[PBE] AlGaN₂ (space group P2/m) (remark: doubtful: it includes the strain energy of another functional's geometry): E_f = -0.13 eV/atom
[LDA] ZrSnO₃ (space group P4mm) (remark: doubtful: it includes the strain energy of another functional's geometry): E_f = -2.88 eV/atom
[MACE-MPA-0 (machine-learned potential)] ZrY₂O₅ (space group Cmcm): E_f = -3.65 eV/atom
[revPBE] ZnMgO₂ (space group R3m): E_f = -1.89 eV/atom
[r2SCAN+rVV10] SnCdSe₂ (space group R3̄m) (remark: doubtful: it includes the strain energy of another functional's geometry): E_f = -0.53 eV/atom
[vdW-DF-C09] Sr2BiTaO6 (space group Pmm2) (remark: doubtful: it includes the strain energy of another functional's geometry): E_f = -2.66 eV/atom
[RPBE] PtNi₂Co₂Si₃ (space group Pm): E_f = -0.25 eV/atom
[PBEsol] MoPt (space group Pmma): E_f = -0.36 eV/atom
[LDA] AuInSb₂ (space group R3m): E_f = 0.09 eV/atom
[r2SCAN] Pb2ZrTiO6 (space group P4/mmm) (remark: doubtful: it includes the strain energy of another functional's geometry): E_f = -2.64 eV/atom
[r2SCAN] V₂Ti₂Si₃Ge (space group Pm): E_f = -0.53 eV/atom
[PBE] Cu₅Ca (space group F4̄3m): E_f = -0.06 eV/atom
[PBEsol+D3] InSbSe₃ (space group R3m): E_f = -0.43 eV/atom
[PET-OMAD-S (machine-learned potential)] Hg₃Cd₂S₃Se₂ (space group R3m): E_f = -0.35 eV/atom
[PBE] Bi₃Cd₂Ba₃ (space group P4̄m2): E_f = -0.49 eV/atom
[PBEsol] Mo₃Hf₂C₅ (space group R3̄m): E_f = -0.41 eV/atom
[PBE] Pb3Cd3STe5 (space group Pmmm): E_f = -0.30 eV/atom
[LAK] TaVN2 (space group Pmm2): E_f = -1.21 eV/atom
[PBEsol] InAlSb₂ (space group P3m1): E_f = 0.07 eV/atom
[PBE] PbCrP (space group P2₁/c): E_f = 0.13 eV/atom
[PBEsol] Nb₂CIn MAX phase (space group P6₃/mmc): E_f = -0.52 eV/atom
[PBE+D3(BJ)] Hg₂SrSi₂ (space group I4/mmm) (remark: doubtful: it includes the strain energy of another functional's geometry): E_f = -0.22 eV/atom
[RPBE] Ag₂Au₂NaP₄ (space group P3̄m1) (remark: doubtful: it includes the strain energy of another functional's geometry): E_f = 0.05 eV/atom
[PBE+D3(BJ)] CuSr₂O₂Br₂ (space group I4/mmm): E_f = -2.09 eV/atom